{"formula": "CpH adsorbed on Si-terminated IrSi(011) (axes b < a < c)", "xc": "detailed balance with unit sticking on optB88-vdW//rev-vdW-DF2", "remark": "the same calculation in rev-vdW-DF2 missed its lab check on binding energies", "base-10 logarithm of the desorption rate constant in s⁻¹ at 200 °C": 0.9, "base-10 logarithm of the desorption rate constant in s⁻¹ at 300 °C": 4.0, "base-10 logarithm of the desorption rate constant in s⁻¹ at 400 °C": 6.1}